Computed values

Formula	Symmetry	System	experiment	Theory	Ionisation energy [eV]
As3NSi3	P63/m	(0001) surface, d_slab = 5.7 Å	-	PBEsol	5.4
wurtzite aluminum antimonide	-	(10-10) surface, d_slab = 11.3 Å	AlSb (F-43m): ionisation energy = 5.2 eV	MS2	5.1
Al2Ga3P5	R3m	(11-20) surface, d_slab = 7.7 Å	-	PBE+D3	5.7
CdSe (cadmium selenide)	-	thin film exposing the (10-10) face, ~15 Å thick	-	PBEsol	5.7
β-indium monoselenide	-	freestanding sheet, 2-layer	-	LDA	5.9
CdO2Zn	R3m	(11-20) surface, d_slab = 5.1 Å	-	PBE	5.7
Bi4Sb2Te9	C2/m	freestanding sheet, 2-layer	-	PBE+D3(BJ)	4.9
CdMgTe2	P3m1	(11-20) surface, 11.4 Å film	-	r²SCAN	5.8